Task: estimate the r2SCAN result for the Σ99 (771)[1-10] symmetric tilt grain boundary in rock-salt MgO (remark: not checked against measurements; a lower structure may exist; may depend on the cell's size).
Answer: grain boundary formation energy 1.755 J/m² and ΔV/A 0.07 Å

Task: estimate the r2SCAN result for the Σ9 (114) twin boundary in B20 CoSi (remark: not checked against measurements).
Answer: GBE 1.474 J/m² and ΔV/A 0.28 Å